Computed values

According to PET-MAD-S 1.6 (machine-learned potential), AgAu2 (Cmcm) (-1% biaxial strain in the (001) plane) has a strain energy of 1.081 meV/atom and a ⟨σ_∥⟩ (tension positive) of -0.994 GPa. At the PBE+D3(BJ) level, AgO4I (I-42m) (+2.4% biaxial strain in the (001) plane) shows a strain energy of 3.381 meV/atom and a ⟨σ_∥⟩ (tension positive) of 1.356 GPa. According to r²SCAN+rVV10, C15 Laves phase BaPd2 (remark: doubtful) has an average DOS within approximately ±0.2 eV of the Fermi level of 0.166 states/eV per atom. At the r2SCAN level, ordered CuIn0.5Ga0.5O2 (P-3m1) shows a CBM effective mass of 0.47 mₑ.